First-principles data

rhombohedral nickel silver sulfide Ni<sub>6</sub>AgS<sub>8</sub> (space group R-3, #148), Se substitutional on S (next to 1 Ag and 3 Ni), 1/16 substitution
functional: r2SCAN+SOC
DOS within ~0.4 eV of E<sub>F</sub>: 0.531 states/eV per atom

orthorhombic molybdenum platinum germanide MoPt<sub>2</sub>Ge<sub>3</sub> (space group Pmc2<sub>1</sub>, #26)
functional: hybrid DFT (HSE06)
DOS within ~0.4 eV of E<sub>F</sub>: 0.187 states/eV per atom

cubic gold copper silicide AuCuSi (space group F-43m, #216), neutral interstitial O atom, 24 atoms per supercell
functional: DFT-PBEsol
DOS within ~0.4 eV of E<sub>F</sub>: 0.331 states/eV per atom

trigonal tantalum niobium carbide TaNb<sub>9</sub>C<sub>5</sub> (space group P3m1, #156)
functional: optB88-vdW
DOS within ~0.4 eV of E<sub>F</sub>: 0.491 states/eV per atom

tetragonal barium iridium tin silicide Ba<sub>2</sub>Ir<sub>2</sub>SnSi (space group P4mm, #99), Bi substitutional on Sn, 1/4 substitution
functional: OFR2
DOS within ~0.4 eV of E<sub>F</sub>: 0.595 states/eV per atom

orthorhombic LaNiAuSn<sub>2</sub> intermetallic (space group Cmme, #67)
functional: DFT-PBEsol
DOS within ~0.4 eV of E<sub>F</sub>: 0.422 states/eV per atom

PtNiCuAl3 (space group P3m1)
functional: DFT (r2SCAN)
DOS within ~0.4 eV of E<sub>F</sub>: 0.259 states/eV per atom

tetragonal barium iridium silicide BaIr<sub>4</sub>Si<sub>4</sub> (space group I4/m, #87)
functional: DFT-PBEsol
DOS within ~0.4 eV of E<sub>F</sub>: 0.278 states/eV per atom

tetragonal Sr<sub>2</sub>In intermetallic (space group I4/mmm, #139)
functional: AM05
DOS within ~0.4 eV of E<sub>F</sub>: 0.725 states/eV per atom

orthorhombic Ta<sub>5</sub>Al<sub>3</sub> intermetallic (space group Fmmm, #69), neutral interstitial B atom, 32 atoms per supercell
functional: rev-vdW-DF2
DOS within ~0.4 eV of E<sub>F</sub>: 0.511 states/eV per atom

tetragonal lanthanum nickel copper silicide La<sub>2</sub>NiCu<sub>3</sub>Si<sub>4</sub> (space group P-4m2, #115), Fe substitutional on Cu (site 1 of 3), 1/9 substitution
functional: SOGGA11
DOS within ~0.4 eV of E<sub>F</sub>: 0.453 states/eV per atom
near-E<sub>F</sub> spin polarization: 0.18 %
total spin moment m<sub>s</sub> of the cell: 0.435 μB
largest single-site spin moment (m<sub>max</sub>): 0.403 μB

trigonal WMoCuAl<sub>9</sub> intermetallic (space group P312, #149)
functional: SOGGA11
DOS within ~0.4 eV of E<sub>F</sub>: 0.469 states/eV per atom

Zr3AlC2 MAX phase (space group P63/mmc), Ti substituting for Zr (3-fold site), 1 in 24
functional: DFT-PBEsol
DOS within ~0.4 eV of E<sub>F</sub>: 0.310 states/eV per atom

tetragonal Mg<sub>2</sub>Au<sub>4</sub>AgZn intermetallic (space group P4/mmm, #123), neutral Au-on-Ag antisite defect, 32 atoms per supercell
functional: HSE12s
DOS within ~0.4 eV of E<sub>F</sub>: 0.239 states/eV per atom

tetragonal Au<sub>6</sub>Ag intermetallic (space group P4/mmm, #123), Zn substitutional on Ag, 1/4 substitution
functional: HSE12s
DOS within ~0.4 eV of E<sub>F</sub>: 0.218 states/eV per atom

Ni9Zn2Sb (space group P4/mmm)
functional: SOGGA
DOS within ~0.4 eV of E<sub>F</sub>: 1.082 states/eV per atom
near-E<sub>F</sub> spin polarization: -30.53 %
largest single-site spin moment (m<sub>max</sub>): 0.422 μB